Computed values

- MnCo [Pmma], +1% biaxial strain in the (001) plane, other dimensions held: HSEsol electronic density of states near the Fermi level (within about 0.2 eV) 0.428 states/eV per atom, average v$_{F}$ 5.728 10⁵ m/s, strain energy 5.123 meV atom⁻¹, mean in-plane normal stress in the tension-positive convention 8.214 GPa
- Cs$_{2}$NaZnF$_{6}$ [Fm$\bar{3}$m, No. 225], 4 GPa: OFR2 (remark: doubtful: the average over energy may be far from the value at the Fermi level itself, and can even change the other way) electronic density of states near the Fermi level (within about 0.2 eV) 0.893 states/eV per atom
- SrAuPdSi$_{2}$ [I$\bar{4}$m2, No. 119]: HSE12s+SOC electronic density of states near the Fermi level (within about 0.2 eV) 0.341 states/eV per atom
- In$_{3}$AsSb$_{2}$ [P$\bar{3}$m1, No. 164]: HSE06 electronic density of states near the Fermi level (within about 0.2 eV) 0.443 states/eV per atom
- SnPb3Ge4 [P3m1]: LDA electronic density of states near the Fermi level (within about 0.2 eV) 0.262 states/eV per atom, Hill shear modulus 23.09 GPa, Young's modulus E in the Hill approximation 59.76 GPa, single-crystal elastic constant C11 80.34 GPa, single-crystal elastic constant C12 34.29 GPa, single-crystal elastic constant C13 28.36 GPa
- Ru$_{2}$Si [Fm$\bar{3}$m, No. 225], 8 GPa: LDA electronic density of states near the Fermi level (within about 0.2 eV) 1.012 states/eV per atom, average v$_{F}$ 5.315 10⁵ m/s
- TiPdIn [Cmcm, No. 63]: r2SCAN+D3(BJ)-ATM electronic density of states near the Fermi level (within about 0.2 eV) 0.494 states/eV per atom, electron spin polarization in an energy window around E$_{F}$ -16.15 %, maximum local spin moment 0.585 μB
- Sc$_{3}$GeS$_{2}$ [P$\bar{3}$m1, No. 164]: r2SCAN+D3(BJ)-ATM+SOC electronic density of states near the Fermi level (within about 0.2 eV) 0.350 states/eV per atom
- body-centered cubic V, under uniaxial strain of +0.75% in the [111] direction: LDA (remark: doubtful: the average over energy may be far from the value at the Fermi level itself, and can even change the other way) electronic density of states near the Fermi level (within about 0.2 eV) 1.804 states/eV per atom
- Cu2Ag2Zn [I4/mmm], on the lattice of Pd2Ag2Zn: optB86b-vdW electronic density of states near the Fermi level (within about 0.2 eV) 0.297 states/eV per atom
- ScZrGe$_{2}$As$_{2}$ [P4mm, No. 99]: r²SCAN electronic density of states near the Fermi level (within about 0.2 eV) 0.494 states/eV per atom
- AuGeAs2 [C2/m], +1.5% biaxial strain in the (010) plane: MVS electronic density of states near the Fermi level (within about 0.2 eV) 0.311 states/eV per atom, average v$_{F}$ 9.243 10⁵ m/s
- CrMn$_{2}$Ru [Fm$\bar{3}$m, No. 225], fixed CrMn$_{2}$Ni cell: PBEsol+SOC (remark: doubtful: a control may not isolate what it is meant to, or may not be quite as described) electronic density of states near the Fermi level (within about 0.2 eV) 0.734 states/eV per atom, maximum local spin moment 2.925 μB, magnitude of the largest atomic orbital magnetic moment 0.028 μB
- Ta3In [Cmmm]: LDA electronic density of states near the Fermi level (within about 0.2 eV) 0.929 states/eV per atom, average v$_{F}$ 4.114 10⁵ m/s
- Ti$_{2}$WIn [P4/mmm, No. 123]: HSE06 electronic density of states near the Fermi level (within about 0.2 eV) 0.428 states/eV per atom, average v$_{F}$ 4.641 10⁵ m/s
- TaRuFe4 [F-43m]: AM05 electronic density of states near the Fermi level (within about 0.2 eV) 1.303 states/eV per atom, electron spin polarization in an energy window around E$_{F}$ -3.47 %, maximum local spin moment 1.459 μB
- HfNiAl$_{5}$ [P4/mmm, No. 123]: LDA electronic density of states near the Fermi level (within about 0.2 eV) 0.347 states/eV per atom
- Zr2Si [I4/mcm]: PBEsol electronic density of states near the Fermi level (within about 0.2 eV) 0.544 states/eV per atom, Hill shear modulus 93.41 GPa, Young's modulus E in the Hill approximation 227.5 GPa, single-crystal elastic constant C11 233.9 GPa, single-crystal elastic constant C12 78.42 GPa, single-crystal elastic constant C13 83.21 GPa
- VNbN$_{2}$ [Pmm2, No. 25], fixed TaNbN$_{2}$ cell: TM electronic density of states near the Fermi level (within about 0.2 eV) 0.118 states/eV per atom
- Ni3Sn4 [C2/m], +3.6% shear strain between [010] and [100]: LDA electronic density of states near the Fermi level (within about 0.2 eV) 0.400 states/eV per atom, strain energy 3.889 meV atom⁻¹, shear component of the stress tensor 2.025 GPa
- TiPtAuLi [I$\bar{4}$m2, No. 119]: AM05 electronic density of states near the Fermi level (within about 0.2 eV) 0.683 states/eV per atom, average v$_{F}$ 4.832 10⁵ m/s
- YMo$_{2}$Al$_{4}$ [I4/mmm, No. 139]: PBEsol electronic density of states near the Fermi level (within about 0.2 eV) 0.502 states/eV per atom, Hill shear modulus 89.82 GPa, Young's modulus E in the Hill approximation 221.9 GPa, single-crystal elastic constant C11 245.7 GPa, single-crystal elastic constant C12 103.2 GPa, single-crystal elastic constant C13 63.40 GPa
- Hf$_{2}$WRu [P4/mmm, No. 123]: OFR2 electronic density of states near the Fermi level (within about 0.2 eV) 0.768 states/eV per atom, average v$_{F}$ 5.403 10⁵ m/s
- MnP-type NiSi [Pnma], +4.5% biaxial strain in the (001) plane, other dimensions held: BEEF-vdW electronic density of states near the Fermi level (within about 0.2 eV) 0.300 states/eV per atom, strain energy 52.00 meV atom⁻¹, mean in-plane normal stress in the tension-positive convention 13.65 GPa
- Ti$_{3}$Ru$_{5}$ [P$\bar{6}$m2, No. 187]: MS2 electronic density of states near the Fermi level (within about 0.2 eV) 1.264 states/eV per atom
- Ba$_{2}$AuCu [R3m, No. 160], under uniaxial strain of +1.2% in the [1$\bar{1}$00] direction: r²SCAN electronic density of states near the Fermi level (within about 0.2 eV) 0.642 states/eV per atom, average v$_{F}$ 3.587 10⁵ m/s, strain energy 0.580 meV atom⁻¹, σ$_{uniaxial}$ (tensile > 0) 0.423 GPa
- RhIr$_{2}$ [P$\bar{3}$m1, No. 164]: r²SCAN electronic density of states near the Fermi level (within about 0.2 eV) 0.955 states/eV per atom, average v$_{F}$ 6.464 10⁵ m/s, ħω_p (directional average) 9.616 eV, in-plane Drude plasma frequency 9.829 eV, ħω_p,c 9.172 eV, ⟨ρλ⟩ (orientational average) 4.093 10⁻¹⁶ Ω m²
- Zn$_{2}$Sb [P6$_{3}$/mmc, No. 194]: mBEEF electronic density of states near the Fermi level (within about 0.2 eV) 0.327 states/eV per atom
- InScO$_{2}$ [R$\bar{3}$m, No. 166]: LDA electronic density of states near the Fermi level (within about 0.2 eV) 0.267 states/eV per atom, average v$_{F}$ 3.982 10⁵ m/s, Hill shear modulus 46.22 GPa, Young's modulus E in the Hill approximation 124.1 GPa, single-crystal elastic constant C11 178.7 GPa, single-crystal elastic constant C12 76.87 GPa
- HfIrCu$_{2}$ [P4/mmm, No. 123]: PBEsol electronic density of states near the Fermi level (within about 0.2 eV) 0.734 states/eV per atom, average v$_{F}$ 3.488 10⁵ m/s, Hill shear modulus 61.54 GPa, Young's modulus E in the Hill approximation 167.0 GPa, single-crystal elastic constant C11 274.1 GPa, single-crystal elastic constant C12 189.0 GPa
- ScZrRuFe [F$\bar{4}$3m, No. 216], under biaxial strain of -2.25% in the (001) plane: r²SCAN electronic density of states near the Fermi level (within about 0.2 eV) 0.495 states/eV per atom, average v$_{F}$ 5.560 10⁵ m/s, strain energy 18.28 meV atom⁻¹, mean in-plane normal stress in the tension-positive convention -8.317 GPa
- Ga$_{2}$Al$_{3}$N$_{3}$P$_{2}$ [R3m, No. 160], 2.5 GPa: WC electronic density of states near the Fermi level (within about 0.2 eV) 0.097 states/eV per atom